BaH5O3Br (space group P4/nmm), Te substituting for Br, 1 in 4
functional: HSE06+D3(BJ)
remark: doubtful: it includes the strain energy of another functional's geometry
substitution energy: 3.6 eV

tetragonal In2Ru (space group P4/mmm), Ag replacing In, 1 in 16
functional: HSE06
density of states within about 0.4 eV of the Fermi level: 0.355 states/eV per atom